amorphous SiO2 with 4.1 F per nm², etch step (*O)2SiF2 + Cl2(g) → (*O)SiClF2 + *OCl (Cl2 breaking the Si-O back bond), at a site where one Si atom starts bonded to F at 1.56, F at 1.58, O at 1.60, O at 1.61 Å, 1.45 nm² cell; r2SCAN+rVV10 (remark: one patch of a glass that a learned potential made; one site of one small amorphous model; the surface is metastable, as it has a lower form); interatomic Si-Cl distance in the activated complex (bond made by the reaction) 3.22 Å; interatomic O-Cl distance in the activated complex (bond made by the reaction) 1.99 Å; Cl-Cl interatomic distance at the saddle point, a bond the reaction breaks 2.20 Å; interatomic Si-O distance in the activated complex (bond cleaved by the reaction) 2.65 Å; ν_imag of the transition state (lower bound) 77 cm-1
Si(100)-(2×1), with one Cl on each dimer atom, etch step (*Si)2(*SiCl)SiCl + Cl2(g) → (*Si)2SiCl2 + *SiCl2 (Cl2 breaking the Si-Si dimer bond; biaxially strained by +2%), 1.23 nm² cell; r2SCAN+rVV10 (remark: a state is metallic, and so sensitive to the k-mesh; its electronic state is in doubt); Si-Cl bond length at the saddle point, shorter of two new bonds 2.35 Å; Si-Cl distance at the TS (longer of the two bonds formed) 3.65 Å; scissile Cl–Cl bond length in the transition-state geometry 2.42 Å; scissile Si–Si bond length in the transition-state geometry 2.57 Å; transition-state imaginary frequency ν‡ (lower limit) 202 cm-1